Simulation summary

- Ag2GeSSe2 (Cmc21): B3LYP theoretical largest energy gap near the Fermi level 1.334 eV, theoretical energy gap between occupied and unoccupied states 1.334 eV
- Ti3V, (110) film, about 11 Å thick: DFT-PBEsol vacuum work function 3.42 eV
- Hf3RhCo2Al3 (P31m), neutral Hf vacancy defect, 27-atom simulation cell: DFT-PBEsol average DOS within approximately ±0.4 eV of the Fermi level 0.709 states/eV per atom
- Co2PtNi3Al6, (100) film, about 12 Å thick ({102} on the underlying tetragonal axes), with Cu for the outermost Co: DFT-HSE06 theoretical Eg 0.00 eV
- Ag2CdSiS3Te(010) surface (Cm), 7.9 Å thick film: DFT-HSE06 E_vac − E_VBM 6.40 eV
- FePt4Ni4 (I4/mmm): DFT-r2SCAN average DOS within approximately ±0.4 eV of the Fermi level 0.705 states/eV per atom, spin polarization around the Fermi energy -50.70 %, largest local spin magnetic moment μ_spin 3.361 μB
- GaAl3As4 (R3m), neutral As vacancy defect (site 6 of 8), 48-atom simulation cell: HSE03 theoretical energy gap between occupied and unoccupied states 0.000 eV
- Al2In2SbTe3 (Imm2): PET-MAD-S 1.6 (machine-learned potential) average volume per atom 26.8 A^3/atom
- Hf3Co2Cu (P4/mmm): DFT-PBEsol average DOS within approximately ±0.4 eV of the Fermi level 0.902 states/eV per atom
- KCNS, (010) slab, approximately 13 Å thick: MS2 E_vac − E_VBM 6.10 eV
- MoRu3Ni2(010) surface (Amm2), 6.7 Å thick film: DFT-PBEsol surface formation energy 3.16 J m⁻²
- Zr5S8 (R-3m), neutral Zr vacancy defect (site 2 of 3), 26-atom simulation cell: DFT-PBEsol average DOS within approximately ±0.4 eV of the Fermi level 0.259 states/eV per atom